Formula & Case & Theory & Remark & Effective coordination number in cation layer 1 (counted from the surface, mean of both faces) & Effective coordination number in cation layer 2 (counted from the surface, mean of both faces) & Effective coordination number in cation layer 3 (counted from the surface, mean of both faces) \\
\hline
a free-standing (100) film of 6 cation layers cut from antipolar orthorhombic (Pbca) HfO2 & indexed on a 10.0 × 5.2 × 5.0 Å cell, with 1 × (3 O replaced by 2 N) on each face per 26 Å² cell & r2SCAN+rVV10 & not checked against measurements & 4.8 & 5.8 & 6.8 \\
substrate-free ZrO2 film 6 cation layers thick, cut parallel to the (010) plane of the monoclinic P21/c crystal & 2 HCl adsorbed on each surface per 27 Å² cell & r2SCAN+rVV10 & not checked against measurements & 6.7 & 6.8 & 6.7 \\